Computed values

We ran r²SCAN+rVV10 on Ga-doped wurtzite Al0.67Sc0.33N with Ga on 16.7% of cation sites ((0001) layer biaxially strained by -3%, one quasi-random Al24Sc16Ga8N48 structure, one polar domain) (remark: this method missed its lab check) and found that its piezoelectric constant d33,f of a clamped film (along its normal) is 4.38 pm/V.
When a two-atom system of uncharged Rb and Sr in free space (b = 0 trajectory on the lowest electronic state found, as a function of relative translational energy) is calculated with scalar-relativistic MP2 (remark: not checked against measurements), the distance of closest approach (at 1 eV) is 3.133 Å, the distance of closest approach (at 3 eV) is 2.514 Å, the distance of closest approach (at 10 eV) is 1.959 Å, the distance of closest approach (at 30 eV) is 1.575 Å, the distance of closest approach (at 100 eV) is 1.205 Å and the distance of closest approach (at 300 eV) is 0.901 Å.
We ran ωB97M-V//ωB97X-D3(BJ) on the gas-phase dissociative ionization e⁻ + SiH3Me → SiH3⁺ + CH3 + 2 e⁻ (remark: not checked against measurements) and found that its thermochemical threshold energy at 0 K is 11.79 eV.
When the reaction HfCl4 → HfCl3* + Cl* at a full inhibitor layer of ethanethiol (bound by EtSH + OH* → C2H5S* + H2O; 3.3 per nm²) on amorphous HfO2 film surface with an areal OH density of 6.7/nm² (A = 1.19 nm² per cell) is calculated with HSE06-D3(BJ)//r²SCAN+rVV10 (remark: not checked against measurements; one patch of a glass that a learned potential made), the reaction energy (from the separated reactants to the adsorbed products) is -1.49 eV.
When tantalum monoboride (Cmcm) (single-crystalline, specularity parameter p = 0, average over crystal orientations) is calculated with r²SCAN + SOC + a Boltzmann size-effect model (remark: not checked against measurements; its bulk resistivity comes from a calculation that missed its lab check), the square-wire resistivity at 295 K (5 nm wide) is 45.7 μΩ cm, the square-wire resistivity at 295 K (10 nm wide) is 28.5 μΩ cm, the square-wire resistivity at 295 K (20 nm wide) is 19.7 μΩ cm and the square-wire resistivity at 295 K (50 nm wide) is 14.4 μΩ cm.
We ran LAK on r²SCAN geometries on an O atom (neighbours Ga at 1.85 Å (which has 4 O), Zn at 1.97 Å (4 O), Ga at 2.09 Å (5 O), Zn at 2.11 Å (6 O); 2.4 Å from the defect) at interstitial H (charge 0; as H on metal; nearest metals Zn at 1.7 Å, Ga at 2.2 Å, Zn at 2.8 Å, Ga at 2.8 Å and Ga at 3.0 Å) in amorphous InGaZnO4 (remark: a learned potential made the glass; this form is never the stable one in HSE06) and found that its net s spin on the atom (in its PAW sphere) is 0.003 electrons and its net p spin on the atom (in its PAW sphere) is 0.056 electrons.
When the gas-phase ion-pair formation e⁻ + InMe2(CH2SiMe3) → InMe2⁺ + CH2SiMe3⁻ + e⁻ is calculated with ωB97M-V//ωB97X-D3(BJ) (remark: not checked against measurements), the thermochemical threshold energy at 0 K is 7.76 eV.
We ran LAK on r²SCAN geometries on an O atom (bonded to 3 In and 1 Zn; to 2 In and 1 Zn without the defect; 3.58 Å from the defect) at interstitial H (charge -1; as a hydroxyl; nearest metals Zn at 2.5 Å, Zn at 2.5 Å, In at 2.6 Å, In at 2.9 Å and In at 3.0 Å) in amorphous In-Ga-Zn oxide (In:Ga:Zn = 4:2:3) (remark: such values missed their lab check; a learned potential made the glass; it may ionize in a larger cell; metals trap two of the electrons, and in HSE06 such forms are almost never as stable as charge +1) and found that its quadrupole coupling C_Q of ¹⁷O is 2.32 MHz.
When CCHCHCHC adsorbed on Ir(211) is calculated with r²SCAN+rVV10//rev-vdW-DF2 (remark: the same calculation in rev-vdW-DF2 missed its lab check), the formation energy (against CH4(g) and H2(g)) is 4.76 eV.
When Cu on Ti's site in rutile TiO2 (P42/mnm) (charge 0, spin 3/2, about C1 symmetry, nucleus: Cu with 6 O at 1.96 to 1.99 Å, part of the defect and with the most spin) is calculated with hybrid DFT (HSE06) (remark: a lower, rearranged state exists), the net spin on the atom (in its Voronoi cell) is 1.098 electrons, the net s spin on the atom (in its PAW sphere) is -0.008 electrons, the net p spin on the atom (in its PAW sphere) is -0.014 electrons and the net d spin on the atom (in its PAW sphere) is 1.125 electrons.
When the band of the symmetric Si-H stretch of SiH2 bonded to Si (one mode per cell) at the reacting site after the step Si2H6(g) → Si2H5* + H* (at the two atoms of one dimer (bare Si and bare Ge)) on clean 2×1-reconstructed Si(001) surface (in-plane cell area of 2.4 nm²) is calculated with r²SCAN+rVV10 (remark: the product may have lower forms), the mean length of the stretching bonds is 1.484 Å and the Cartesian force constant between the bond's two atoms (along the bond) is 16.7 eV/Å².
We ran r²SCAN+rVV10 on a surface N atom (bonded to H and 2 Si, and to In of the adsorbate; 0.8 Å below the adsorbate-free surface's top heavy atom) beside reacted InMe3 (split into C2H6In (on N) and CH3 (on Si)) on amorphous Si3N4 with 4.3 NH2 and 4.3 NH per nm² (coverage 0.86 per nm²) (remark: one small patch, and a learned potential made the glass; the surface is metastable, as it has a lower form; other products may be lower) and found that its bond length N-H is 1.02 Å, its shortest bond length N-Si is 1.77 Å, its longest bond length N-Si is 1.86 Å and its bond length N-In (to the adsorbate) is 2.27 Å.
We ran r²SCAN on r²SCAN+rVV10 geometries on a surface Ru atom (bonded to 9 Ru, and to O of the adsorbate; level with the adsorbate-free surface's top heavy atom) beside the adsorbed product of the step MoO2Cl* → MoO2* + Cl* (earlier: MoO2Cl2 dissociates at its bond to Cl) on uncovered (0001) face of ruthenium (adsorbed at a surface density of 0.99 × 10¹⁴ per cm²) (remark: the product may have lower forms) and found that its Bader charge of Ru (ground state) is 0.18 e and its Bader charge of Ru (with the core hole, counting its charge) is -0.12 e.
We ran ωB97M-V/C-PCM//B3LYP-D4 on Si–N bond cleavage in Si(CH2SiH3)(OH)2-NHSiH3 (a cluster model of SiCN) by HF together with H3O⁺ in aqueous solution (3 extra explicit H2O, [preassociated etchant] = 1 M, associative mechanism) (remark: this method missed its lab check; ωB97M-V's Si-N barriers are far below those from measured etch rates) and found that its Gibbs energy barrier at 25 °C (largest rise from the reactants or any minimum reached first) is 16.9 kJ/mol and its log10 of the Eyring rate per bond in s⁻¹ (25 °C, 1 mol/L of preassociated etchant) is 9.8.
When the reaction Hf(hfac)2* + F* + Hhfac(g) → Hf(hfac)3* + HF(g) at the added Hf atom (originally bonded to 6 F) on HfF4(100) slab with one more HfF4 unit (surface area of 1.52 nm² per cell) is calculated with rev-vdW-DF2//r²SCAN+rVV10 (remark: not checked against measurements; a state may be metastable; crowded by its periodic images), the reaction energy of the ligand's uptake is 0.62 eV.
When the (113) surface of NiSi2 (fluorite structure, unreconstructed, terrace ending in a whole Si-Ni-Si layer, vicinal to (111), third lowest-energy edge termination in PBEsol at midway chemical potentials, whose least coordinated atom is Ni with 4 neighbours, with 1 fewer Si atom per period than the crystal and its terraces would have) is calculated with r²SCAN+rVV10 on rescaled PBEsol geometries (remark: not checked against measurements), the surface energy (chemical potentials midway between the pure elements' limits) is 1.86 J/m².
When an In atom (bonded to 5 O and 1 H; to 5 O without the defect; 2.08 Å from the defect) at interstitial H (charge -1; as H on metal; nearest metals Ga at 1.8 Å, In at 2.1 Å, Zn at 2.6 Å, Zn at 2.7 Å and In at 3.0 Å) in a-In–Ga–Zn–O with cation ratio In:Ga:Zn = 2:1:1 is calculated with DFT (r2SCAN) (remark: not checked against measurements; a learned potential made the glass; usually not the lowest form at this charge; without the cell's charged background, about 0.2 eV higher per unit of positive charge; with the core hole its sign may differ), the initial-state In 1s binding-energy shift (relative to its element's mean in the defect-free film) is -0.12 eV and the initial-state In 1s binding-energy shift (relative to the same atom without the defect) is -0.22 eV.
We ran r²SCAN+rVV10 on perovskite-phase SrTiO3 with Ba occupying 1 of the Sr sites in 4 formula units ((001) film clamped to the lattice of SrRuO3, space group Pm) (remark: not checked against measurements; for one orientation of the dopants) and found that its strain energy relative to the stress-free cell is 1.2 meV per formula unit, its mean in-plane stress (positive if tensile) is -0.7 GPa and its imposed biaxial strain (positive if tensile) is -0.37 %.
We ran r²SCAN with HSE06 band edges + a hydrogenic model with r²SCAN's band mass on the copper interstitial in zinc-blende cadmium sulphide (under the most favourable growth conditions for the dopant, Δμ_Cu = 0 eV relative to the elemental phase) (remark: a lower state may be missing; not checked against measurements) and found that its formation energy with Fermi level at valence band top (charge 0) is 1.56 eV.
We ran DFT (r2SCAN) on SnO2 (P42/mnm) with W on 2.08% of the Sn sites (5.7×10²⁰ cm⁻³) (periodic array of neutral dopants, at the undoped r2SCAN lattice, no spin-orbit coupling) (remark: not checked against measurements) and found that its band velocity relative to the undoped band's (corrected for the array's band folding, at the Fermi surface) is 0.98, its spectral weight kept by the unfolded band (at the Fermi surface) is 98 %, its share of the band on W (at the Fermi surface) is 0.3 % and its share of the band on the replaced atom before doping (at the Fermi surface) is 1.1 %.
We ran DFT (LDA) on wurtzite AlN with La on 4.17% of the cation sites (stress-free, one quasi-random Al46La2N48 cell, uniform polarization reversal through the layered hexagonal structure) (remark: not checked against measurements) and found that its switching barrier is 225.8 meV per formula unit, its energy of the reversed state relative to the start, with the dopants left in place is 0.0 meV per formula unit and its spontaneous polarization (half the charge switched along c) is 132.6 μC/cm².
When one He atom in SiO2 in non-crystalline form (single-cell bottleneck in a ring containing 7 silicon and 7 oxygen atoms, center-to-nearest-atom distance 2.12 Å in the pristine glass, closest approach 2.35 Å between He and O) is calculated with r²SCAN+rVV10 (remark: not checked against measurements; a learned potential made the glass), the barrier to permeation (highest point of the easiest path through the glass, relative to the free gas) is 0.19 eV, the barrier to diffusion (highest point of the easiest path through the glass, relative to the lowest site) is 0.23 eV and the zero-point correction to the barrier to permeation is 0.04 eV.
We ran r²SCAN+rVV10//rev-vdW-DF2 on the reaction CH3CHCH2* → CH3CHCH* + H* on W(110) (remark: the same calculation in rev-vdW-DF2 missed its lab check) and found that its activation barrier from the adsorbed reactant is 0.30 eV and its energy of the transition state relative to the gas-phase reactant is -1.89 eV.
We ran transition-state theory on HSE06-D3(BJ)//r²SCAN+rVV10 on MoO2Cl2 adsorbed on a full inhibitor layer of pivalic acid (bound by tBuCOOH + OH* → C5H9O2* + H2O; 3.6 per nm²), less one molecule per cell, on amorphous Al2O3 film surface with an areal OH density of 7.2/nm² (A = 1.11 nm² per cell) (remark: not checked against measurements; one patch of a glass that a learned potential made; the slab has a lower form; with estimated vibrations) and found that its Arrhenius activation energy of molecular desorption (400 °C) is 1.08 eV, its log10 of the rate constant of molecular desorption in s⁻¹ (250 °C) is 6.8, its log10 of the rate constant of molecular desorption in s⁻¹ (400 °C) is 9.2 and its log10 of the rate constant of molecular desorption in s⁻¹ (550 °C) is 10.6.
When a Zn atom (bonded to 4 O; to 5 O without the defect; 2.74 Å from the defect) at an O vacancy (charge +2; the missing O was bonded to 2 In, 1 Ga and 1 Zn; nearest metals Ga at 2.3 Å, In at 2.3 Å, In at 2.5 Å, Zn at 2.7 Å and In at 3.6 Å) in a-In–Ga–Zn–O with cation ratio In:Ga:Zn = 4:1:1 is calculated with HSE06 on r²SCAN geometries (remark: such values missed their lab check; a learned potential made the glass; includes a lasting rearrangement of the glass), the quadrupole coupling C_Q of ⁶⁷Zn is 26.8 MHz.
When H⁻ production by DEA to gas-phase C2H5I with CH2ICH2 as the neutral fragment (parent molecule: iodoethane) is calculated with ωB97M-V//ωB97X-D3(BJ) (remark: not checked against measurements), the thermochemical threshold energy at 0 K is 3.31 eV.
We ran HSE06 on r²SCAN geometries on indium(III) phosphide (F-43m) (uniaxial strain εzz, z ⊥ (100), εxx = εyy = εxy = 0) (remark: on a coarse k-mesh that may miss the band edges) and found that its band gap (at r2SCAN's highest stress) is 0.00 eV.
When gaseous CrO2 (name: chromium dioxide) is calculated with ωB97M-V//ωB97X-D3(BJ) (remark: not checked against measurements), the vertical electron affinity is 2.34 eV, the adiabatic electron affinity is 2.50 eV and the anion vertical detachment energy is 2.63 eV.
When Cu interstitial in a-NbN (relaxed from the largest voids, site-averaged) is calculated with DFT (r2SCAN) (remark: a learned potential made the glass), the Bader charge of Cu (at rest) is 0.03 e, the Bader volume of Cu (at rest) is 13.3 Å³, the magnetic moment of Cu (at rest) is 0.0 μB and the distance from Cu to its nearest atom (at rest) is 1.96 Å.
We ran HSE06 on r²SCAN+rVV10 geometries on an m-ZrO2 (010) slab in vacuum (P21/c, 6 cation layers) (NH substituted for O on both faces, 2 per face per 27 Å² cell) (remark: this method missed its lab check; sensitive to the arrangement of H; the k-mesh can miss a band edge) and found that its ionisation energy (from the bulk band edge, mean of both faces) is 6.59 eV.
We ran DFT (r2SCAN) on a Zn atom (neighbours O at 2.01, 2.07 and 2.11 Å; H at 1.70 Å; nearest metal Zn at 2.61 Å; 1.7 Å from the defect) at an O vacancy holding one H (charge 0; as H on metal; the missing O was bonded to 4 Zn; nearest metals Zn at 1.7 Å, Zn at 2.1 Å, Zn at 2.2 Å, Zn at 2.7 Å and Ga at 3.2 Å) in amorphous Ga-Zn-O with Ga:Zn = 1:5 (remark: not checked against measurements; a learned potential made the glass; it may ionize in a larger cell; the isotropic part lacks core polarization; this form is never the stable one in HSE06) and found that its isotropic ⁶⁷Zn hyperfine coupling is 105 MHz, its principal ⁶⁷Zn hyperfine value (smallest in size) is 99.0 MHz, its principal ⁶⁷Zn hyperfine value (middle in size) is 101 MHz and its principal ⁶⁷Zn hyperfine value (largest in size) is 116 MHz.
When the band of the bend of NH bonded to three Al (the 4th highest in wavenumber of 4 such; one mode per cell) at the reacting site after the step N-H* + SiMe3(NMe2) → N-SiMe3* + HNMe2 on AlN(10-10) with all Al on-top sites singly occupied by NH2 and all N on-top sites by H (in-plane cell area of 0.9 nm²) is calculated with DFT-PBEsol (remark: the product may have lower forms), the harmonic wavenumber is 871 cm-1.